Calculated properties

With PBEsol on r2SCAN geometries, we obtain for Moᵢ diffusion in HfB₂ (P6/mmm) (remark: not checked against measurements; may not be converged with the cell's size; a lower path may be missing) a highest saddle-point energy along the Mo diffusion path relative to bulk Mo of 15.00 eV.

Calculations on Liᵢ diffusion in Hf (P6₃/mmc) with RPBE on r2SCAN geometries (remark: not checked against measurements) yield a highest saddle-point energy along the Li diffusion path relative to bulk Li of 2.99 eV.

Calculations on Li migration by the interstitial mechanism in TaN (P-62m) with RPBE on r2SCAN geometries (remark: not checked against measurements; may not be converged with the cell's size) yield a highest saddle-point energy along the Li diffusion path relative to bulk Li of 5.71 eV.

With RPBE on r2SCAN geometries, we obtain for Rhᵢ diffusion in Nb (Im3̄m) (remark: not checked against measurements) a highest saddle-point energy along the Rh diffusion path relative to bulk Rh of 2.11 eV.